SiO2-LAU at T = 245 K and p = 1 bar, Kr alone / VASP (rev-vdW-DF2) / barrier through the crystal: 6.03 RT / log10 of the Henry constant in mmol/(g bar): 1.72